DFT results

Within r²SCAN+rVV10, Tm6WO12 (space group R-3) is found to have a shear modulus of 81 GPa and a Young's modulus of 211 GPa.